Computed values

With PBE+D3(BJ), we obtain for SnGe2O6(001) surface (C2/c) (8.0-Å-thick slab) an E_vac − E_VBM of 7.05 eV.

With r2SCAN+rVV10, we obtain for a neutral Te self-interstitial (Te_i) in tellurantimony (antimony(III) telluride) (Te-rich chemical potentials, 35 atoms per supercell, biaxial ε∥ = +3% in (0001)) (remark: doubtful: it includes the strain energy of another functional's geometry) a defect formation energy of 2.39 eV.

Calculations on cubic SbNa3(110) surface (8.0-Å-thick slab) with AM05 (remark: doubtful: it includes the strain energy of another functional's geometry) yield a surface energy γ of 0.46 J/m^2.

With r2SCAN meta-GGA, we obtain for the yttrium scandium indium nitride YSc2In2N5 (C2/m) a computed electronic band gap of 1.80 eV.

Calculations on a neutral O vacancy in alpha-Ga2O3 (R-3c) (40-atom cell) with HSE06@PBE (remark: doubtful: the cell, or its vacuum, may be too small for this result) yield a computed widest gap in the density of states around EF of 3.174 eV and a computed energy gap between occupied and unoccupied states of 3.174 eV. In the lab, undoped Ga2O3 (α, corundum, R-3c) shows a band gap of 5.1 eV.

With GFN1-xTB (tight binding), we obtain for a neutral Ge self-interstitial (Ge_i) in diamond-cubic germanium (Fd-3m) (periodic cell with 32 atoms) an electronic density of states near the Fermi level (within about 0.4 eV) of 0.202 states/eV per atom.

With DFT (PBE), we obtain for antifluorite diiridium phosphide(111) surface (9.7-Å-thick slab) an electronic density of states near the Fermi level (within about 0.2 eV) of 0.345 states/eV per atom.

Calculations on Ta2Li16P8O (R-3) with HSE06@PBE yield a computed electronic band gap of 2.49 eV.